Computed values

lithium europium antimonide (LiEuSb) in P-6m2 | r2SCAN+rVV10 | bulk modulus B: 37 GPa
LiB5S2 in I422 | PBE | bulk modulus B: 115 GPa
Ba2 Li2 O1 Te2 in I4/mmm | r2SCAN+rVV10 | bulk modulus B: 34 GPa
erbium rhodium silicide (Er2Rh3Si) in R-3m, no spin | PBE | bulk modulus B: 148 GPa
WPt in P4/mmm | PBE | bulk modulus B: 297 GPa
vanadium rhenium boride (VRe3B2) in Fmm2 | r2SCAN | bulk modulus B: 369 GPa
cesium zinc palladium fluoride (CsZnPdF5) in Imma | r2SCAN+rVV10 | bulk modulus B: 50 GPa
intermetallic ThIrAl in P-62m | r2SCAN | bulk modulus B: 138 GPa